We ran r²SCAN+rVV10 on BiAlSe$_{2}$F$_{4}$ in No. 4 and found that its crystal density is 5.62 g/cc, its energy above the lowest-energy combination of other phases is 135 meV/atom and its cohesive energy (E$_{coh}$) is 4.26 eV per atom.